Formula, Space group, Functional, Shear modulus [GPa], Young's modulus [GPa]
La3Lu4Th4, I4/mmm, r2SCAN, 25, 62
Mg2Ga, P-62c, PBE, 16, 43